Calculated properties

the gas-phase ligand-exchange reaction SiCl3CH3 + Al(CH3)3 → SiCl2(CH3)2 + Al(CH3)2Cl was studied in PW6B95-D3(BJ)//ωB97X-D3(BJ) (remark: not checked against measurements), where its reaction enthalpy at 298 K equals -88.6 kJ/mol.

Within PBE0-D3(BJ)//ωB97X-D3(BJ), the gas-phase reaction CoCp2 + Si(NH2)4 → Co(NH2)Cp + Si(NH2)3(cyclo[CHCHCHCHCH]) (second reactant: a molecular model of an amino group; surface modeled: silicon nitride) (remark: not checked against measurements) is found to have a reaction enthalpy at 298 K of 161.0 kJ/mol.

the gas-phase addition Mo((CH3)3CN)2Cl2 + BH3 → MoH(BH2NC(CH3)3)((CH3)3CN)Cl2 was studied in ωB97M-V//ωB97X-D3(BJ) (remark: not checked against measurements; a species has a lower, rearranged form), where its reaction enthalpy at 298 K equals -100.8 kJ/mol, its Gibbs energy of reaction at 100 °C and 1 bar equals -42.2 kJ/mol, its Gibbs energy of reaction at 200 °C and 1 bar equals -26.6 kJ/mol, its Gibbs energy of reaction at 300 °C and 1 bar equals -11.1 kJ/mol and its Gibbs energy of reaction at 400 °C and 1 bar equals 4.3 kJ/mol.

Cl + Zn(C2H5)2 → HCl + Zn(CH3CH)(C2H5) (abstraction, gas phase) was studied in PW6B95-D3(BJ)//ωB97X-D3(BJ), where its reaction enthalpy at 298 K equals -35.3 kJ/mol.

the gas-phase oxidative addition Rh(C2H4)(acac) + CH3OH → RhH(C2H4)(CH3O)(acac), acac = pentane-2,4-dionate (acac: acetylacetonate) was studied in PBE0-D3(BJ)//ωB97X-D3(BJ) (remark: the same calculation in ωB97M-V missed its lab check on transition metals' reaction enthalpies), where its reaction enthalpy at 298 K equals -31.8 kJ/mol.

Within r2SCAN-D4//ωB97X-D3(BJ), the gas-phase protolysis SiH2(OCH3)2 + H2 → SiH3OCH3 + CH3OH is found to have a reaction enthalpy at 298 K of 109.6 kJ/mol.

the gas-phase protolysis Ti(CH3)2Cp2 + HCl → Ti(CH3)2CpCl + CpH was studied in PW6B95-D3(BJ)//ωB97X-D3(BJ) (remark: the same calculation in ωB97M-V missed its lab check on transition metals' reaction enthalpies), where its reaction enthalpy at 298 K equals -12.1 kJ/mol.

Within PBE0-D3(BJ)//ωB97X-D3(BJ), the gas-phase formation of ZrH2Cl2 and HCl from ZrHCl3 and H2 by protonolysis (remark: the same calculation in ωB97M-V missed its lab check on transition metals' reaction enthalpies) is found to have a reaction enthalpy at 298 K of 199.7 kJ/mol.